Formula	Space group	System	Method	Surface energy [J/m2]
Sc2HfB4O	R-3m	(01-18) surface	DFT (r2SCAN)	2.29